With r²SCAN, we obtain for InGaZnO₄:Hf (R3m, 11.1% substitution on the In site, [Hf] = 1.4×10²¹ cm⁻³) (crystal with Ga and Zn in separate layers, periodic array of neutral dopants, at the undoped r2SCAN lattice, site symmetry m) (remark: not checked against measurements; the cell's shape limits the site symmetry; another form is close in energy, and other methods may prefer it) an average distance from Hf to its nearest neighbors of 2.101 angstrom, a length of the shortest bond to hafnium of 2.098 angstrom, a d_max(Hf–NN) of 2.107 angstrom, an off-centre displacement of hafnium of 0.05 angstrom and an average first-shell distance around the replaced atom in the undoped lattice of 2.188 angstrom.

Calculations on heavily hafnium-doped β-Ga₂O₃ (C2/m) with dopants occupying 4.17% of the gallium sites (1.6×10²¹ atoms/cm³) (periodic array of neutral dopants, site beside 6 O, at the undoped r2SCAN lattice, site symmetry m) with r²SCAN (remark: not checked against measurements) yield an average distance from Hf to its nearest neighbors of 2.065 angstrom, a length of the shortest bond to hafnium of 1.999 angstrom, a d_max(Hf–NN) of 2.141 angstrom, an off-centre displacement of hafnium of 0.08 angstrom, an average first-shell distance around the replaced atom in the undoped lattice of 1.998 angstrom and an average relative lattice constant change expected on relaxing the supercell of 0.724 %.